DFT results

Q: What does HSE06 on r2SCAN geometries give for an In atom (with a share of the trapped electrons; neighbours O at 2.08, 2.09 and 2.20 Å; nearest metal In at 2.75 Å; 2.76 Å from the defect) at interstitial H (charge -1; as a hydroxyl; nearest metals Zn at 2.4 Å, Ga at 2.4 Å, Zn at 2.5 Å, In at 2.7 Å and In at 2.8 Å) in amorphous form of InGaZnO4 (remark: such values missed their lab check, which had only other elements; a learned potential made the glass; metals trap two of the electrons, and in HSE06 such forms are almost never as stable as charge +1; the sign means little, as η is near 1)?
A: The QCC C_Q for In-115 is 324 MHz and the electric field gradient asymmetry parameter is 0.89.

Task: estimate the HSE06 on r2SCAN geometries result for an In atom (bonded to 6 O at 2.12 to 2.28 Å) in amorphous multicomponent oxide with In, Ga and Zn cations in a mole ratio of 3:1:1 (quenched structure 4, no defects) (remark: such values missed their lab check, which had only other elements; a learned potential made the glass).
Answer: QCC C_Q for In-115 163 MHz

Q: What does LAK on r2SCAN geometries give for an In atom (bonded to 5 O and 1 H; to 6 O without the defect; 2.01 Å from the defect) at an O vacancy holding one H (charge +1; as H on metal; the missing O was bonded to 1 In and 2 Ga; nearest metals Ga at 1.8 Å, In at 2.0 Å, Ga at 2.7 Å, Zn at 3.2 Å and In at 3.3 Å) in amorphous In-Ga-Zn oxide (In:Ga:Zn = 2:1:1) (remark: such values missed their lab check, which had only other elements; a learned potential made the glass)?
A: The QCC C_Q for In-115 is -320 MHz.

Task: estimate the r²SCAN result for an In atom (bonded to 6 O; 2.67 Å from the defect) at interstitial H (charge +1; as a hydroxyl; nearest metals Zn at 2.5 Å, In at 2.7 Å, In at 2.7 Å, In at 2.7 Å and Zn at 2.9 Å) in amorphous multicomponent oxide with In, Ga and Zn cations in a mole ratio of 2:1:3 (remark: such values missed their lab check, which had only other elements; a learned potential made the glass; includes a lasting rearrangement of the glass).
Answer: QCC C_Q for In-115 -378 MHz and electric field gradient asymmetry parameter 0.24